Simulation summary

Task: estimate the SOGGA11 result for a neutral Ge vacancy in Ba4Ga3Ge (Pmm2) (32-atom cell).
Answer: average DOS within approximately ±0.4 eV of the Fermi level 0.874 states/eV per atom

Q: What does revTPSS give for Ir7Al (No. 225)?
A: The average DOS within approximately ±0.4 eV of the Fermi level is 0.797 states/eV per atom.

Q: What does DFT-LDA give for Li substituting for Mg (next to 1 Cu, 9 Mg and 2 Y) in Mg11YCu (C2/m) (9.09% Li)?
A: The average DOS within approximately ±0.4 eV of the Fermi level is 0.513 states/eV per atom.

Q: What does r2SCAN+SOC give for BaRh4Si4 (No. 87)?
A: The average DOS within approximately ±0.4 eV of the Fermi level is 0.324 states/eV per atom.

Task: estimate the SCAN result for a neutral As vacancy (9-fold site) in ScRh6As4 (P-6m2) (33-atom cell) (remark: doubtful: the average over energy may be far from the value at the Fermi level itself, and can even change the other way).
Answer: average DOS within approximately ±0.4 eV of the Fermi level 0.491 states/eV per atom

Task: estimate the optB88-vdW result for the V_Pd⁰ defect (site 3 of 3) in Sr4PtPd5P6 (No. 71) (32-atom supercell).
Answer: average DOS within approximately ±0.4 eV of the Fermi level 0.359 states/eV per atom

Task: estimate the HSE03 result for the V_Pd⁰ defect (site 2 of 3) in Pd5CuSn2 (No. 55) (32-atom supercell).
Answer: average DOS within approximately ±0.4 eV of the Fermi level 0.306 states/eV per atom

Q: What does DFT-LDA give for the V_O⁰ defect in MgLa2MoO6 (No. 148) (30-atom supercell)?
A: The average DOS within approximately ±0.4 eV of the Fermi level is 0.731 states/eV per atom, the net magnetic moment of the simulation cell (spin only) is 0.007 μ_B and the maximum local spin moment is 0.004 μ_B.

Task: estimate the DFT (PBEsol) result for HfRuFeGa (No. 216).
Answer: average DOS within approximately ±0.4 eV of the Fermi level 0.963 states/eV per atom, spin polarization around the Fermi energy -53.00 % and maximum local spin moment 0.805 μ_B

Task: estimate the v2-sregTM result for Zr substituting for Hf in HfTiP (P31m) (1 in 9).
Answer: average DOS within approximately ±0.4 eV of the Fermi level 0.817 states/eV per atom

Task: estimate the r2SCAN meta-GGA result for the V_Te⁰ defect (site 2 of 2) in La6Ge2AsTe3 (No. 2) (36-atom supercell).
Answer: average DOS within approximately ±0.4 eV of the Fermi level 0.369 states/eV per atom

Q: What does r2SCAN+rVV10 give for the Mg_Hf defect in 1T-HfTe2 (1 of 9 replaced)?
A: The average DOS within approximately ±0.4 eV of the Fermi level is 0.278 states/eV per atom.

Q: What does mBEEF give for the Ca_Ba defect (site 2 of 2) in Ba3Sc2BiO9 (No. 164) (1 of 6 replaced)?
A: The average DOS within approximately ±0.4 eV of the Fermi level is 0.622 states/eV per atom.

Task: estimate the r2SCAN meta-GGA result for Y2TaNbSi2 (No. 115).
Answer: average DOS within approximately ±0.4 eV of the Fermi level 0.727 states/eV per atom

Q: What does HSE06 hybrid DFT give for the Zn_Cu defect in YbCuSb (No. 194) (1 of 8 replaced) (remark: doubtful)?
A: The average DOS within approximately ±0.4 eV of the Fermi level is 0.239 states/eV per atom.

Task: estimate the DFT (PBEsol) result for Ti3Pd5 (No. 123).
Answer: average DOS within approximately ±0.4 eV of the Fermi level 0.766 states/eV per atom

Task: estimate the vdW-DF2 result for Zr5Cu2In (I4/mmm).
Answer: average DOS within approximately ±0.4 eV of the Fermi level 0.935 states/eV per atom

Q: What does DFT-LDA give for the V_Sc⁰ defect (9-fold site) in Sc2Zr2BiAs (No. 107) (30-atom supercell)?
A: The average DOS within approximately ±0.4 eV of the Fermi level is 0.852 states/eV per atom.

Q: What does HSE06 hybrid DFT give for the V_Al⁰ defect (next to 4 Co, 3 Cu and 1 Ru) in RuCo2CuAl4 (No. 166) (32-atom supercell)?
A: The average DOS within approximately ±0.4 eV of the Fermi level is 0.391 states/eV per atom.

Task: estimate the vdW-DF-C09 result for the V_Co⁰ defect (next to 4 Ge) in Ca2Co4Ge3P (No. 99) (40-atom supercell).
Answer: average DOS within approximately ±0.4 eV of the Fermi level 0.642 states/eV per atom, spin polarization around the Fermi energy 5.52 %, net magnetic moment of the simulation cell (spin only) 2.26 μ_B and maximum local spin moment 0.308 μ_B

Task: estimate the r2SCAN meta-GGA result for the H_i⁰ defect in ordered In0.75Al0.25Sb (No. 2) (32-atom supercell).
Answer: average DOS within approximately ±0.4 eV of the Fermi level 0.504 states/eV per atom

Task: estimate the DFT-LDA result for the Al_Zn defect (site 2 of 5) in TiAg3Zn12 (No. 123) (Al doping level: 8.33%).
Answer: average DOS within approximately ±0.4 eV of the Fermi level 0.384 states/eV per atom

Task: estimate the r2SCAN+D3(BJ)+SOC result for h-W2N3.
Answer: average DOS within approximately ±0.4 eV of the Fermi level 0.359 states/eV per atom

Task: estimate the r2SCAN+SOC result for V7Al (No. 166).
Answer: average DOS within approximately ±0.4 eV of the Fermi level 1.259 states/eV per atom

Task: estimate the PBEsol+SOC result for the Zr_Sc defect in Sc2Co3Ga (No. 166) (1 of 8 replaced).
Answer: average DOS within approximately ±0.4 eV of the Fermi level 1.213 states/eV per atom

Task: estimate the TM result for MgZrAu6 (C2/m).
Answer: average DOS within approximately ±0.4 eV of the Fermi level 0.365 states/eV per atom

Q: What does r2SCAN+D3(BJ) give for Y2AgZn3Ga4 (No. 115)?
A: The average DOS within approximately ±0.4 eV of the Fermi level is 0.318 states/eV per atom.

Task: estimate the HSE06 hybrid DFT result for TaMo2 (No. 139).
Answer: average DOS within approximately ±0.4 eV of the Fermi level 0.368 states/eV per atom

Task: estimate the HSE06 hybrid DFT result for the Cd_Zn defect in Sc4Zn (No. 139) (1 of 5 replaced).
Answer: average DOS within approximately ±0.4 eV of the Fermi level 1.036 states/eV per atom

Task: estimate the HLE17 result for O substituting for N (site 2 of 4) in HfZr6N7 (I4/mmm) (14.3% O).
Answer: average DOS within approximately ±0.4 eV of the Fermi level 0.380 states/eV per atom

Q: What does r2SCAN meta-GGA give for the Co_Mo defect in A15 Mo3Ge (No. 223) (1 of 24 replaced)?
A: The average DOS within approximately ±0.4 eV of the Fermi level is 0.516 states/eV per atom, the spin polarization around the Fermi energy is -1.09 % and the maximum local spin moment is 1.733 μ_B.

Task: estimate the HSE03 result for the Fe_Si defect (10-fold site) in Ta5Si3 (No. 69) (1 of 12 replaced).
Answer: average DOS within approximately ±0.4 eV of the Fermi level 0.284 states/eV per atom, spin polarization around the Fermi energy -11.92 %, net magnetic moment of the simulation cell (spin only) 3.22 μ_B and maximum local spin moment 3.173 μ_B